Simulation summary

With rev-vdW-DF2, we obtain for the band of the Si-O stretch of O bonded to Hf and Si (mixed with the Hf-O stretch of O bonded to Hf and Si; one mode per cell) at the reacting site after the step Hf-O-H* + HfCl4 → Hf-O-HfCl3* + HCl (earlier: HfCl4 binds at O-H and loses Cl as HCl, then H2O replaces the grafted group's Cl with OH, releasing HCl (three times)) on α-cristobalite SiO2(101) with 4.9 single silanols per nm² (1.6 nm² cell) (remark: not checked against measurements; the product may have lower forms) a surface-normal component of the infrared intensity per cell of 310 km/mol.